{"formula": "AgBO4Zn2", "sg": "I-42m", "xc": "strained cells' levels (r²SCAN, without spin-orbit coupling)", "holes' deformation potential [eV]": 2.5}
{"formula": "La3Cu3BiSb3", "sg": "R3c", "case": "temperature: 900, bands: hse06, carriers: holes, doping: 19", "xc": "strained cells' levels (r²SCAN, without spin-orbit coupling)", "holes' deformation potential [eV]": 1.4}
{"formula": "Ag3As12Ge3KSi3Sn4", "sg": "P1", "xc": "strained cells' levels (r²SCAN, without spin-orbit coupling)", "holes' deformation potential [eV]": 0.6}
{"formula": "ordered Ba0.2Ca0.8Se", "sg": "R-3m", "case": "temperature: 300, bands: hse06, carriers: holes, doping: 19", "xc": "strained cells' levels (r²SCAN, without spin-orbit coupling)", "holes' deformation potential [eV]": 2.4}
{"formula": "ordered Mg0.25Hg0.25Zn0.5Se", "sg": "I-42m", "xc": "strained cells' levels (r²SCAN, without spin-orbit coupling)", "holes' deformation potential [eV]": 1.3}
{"formula": "Ag3AuIn2Ga2Te8", "sg": "P2", "xc": "strained cells' levels (r²SCAN, without spin-orbit coupling)", "holes' deformation potential [eV]": 2.7}
{"formula": "AuS", "sg": "C2/m", "case": "temperature: 600, bands: hse06, carriers: holes, doping: 19", "xc": "strained cells' levels (r²SCAN, without spin-orbit coupling)", "holes' deformation potential [eV]": 2.4}
{"formula": "Bi2SnTe4", "sg": "R-3m", "case": "temperature: 600, bands: hse06, carriers: holes, doping: 19", "xc": "strained cells' levels (r²SCAN, without spin-orbit coupling)", "holes' deformation potential [eV]": 6.5}
{"formula": "AuZn2InSb8", "sg": "P21", "case": "temperature: 600, bands: hse06, carriers: holes, doping: 19", "xc": "strained cells' levels (r²SCAN, without spin-orbit coupling)", "holes' deformation potential [eV]": 1.9}
{"formula": "P4Se3", "sg": "R3m", "case": "temperature: 600, bands: hse06, carriers: holes, doping: 21", "xc": "strained cells' levels (r²SCAN, without spin-orbit coupling)", "holes' deformation potential [eV]": 1.2}
{"formula": "orthorhombic AsZn", "case": "temperature: 900, bands: hse06, carriers: holes, doping: 19", "xc": "strained cells' levels (r²SCAN, without spin-orbit coupling)", "holes' deformation potential [eV]": 1.9}
{"formula": "BiKTe2", "sg": "R-3m", "case": "temperature: 600, bands: hse06, carriers: holes, doping: 19", "xc": "strained cells' levels (r²SCAN, without spin-orbit coupling)", "holes' deformation potential [eV]": 1.8}
{"formula": "As4CuGaSi2", "sg": "I-42m", "case": "temperature: 600, bands: hse06, carriers: holes, doping: 19", "xc": "strained cells' levels (r²SCAN, without spin-orbit coupling)", "holes' deformation potential [eV]": 1.9}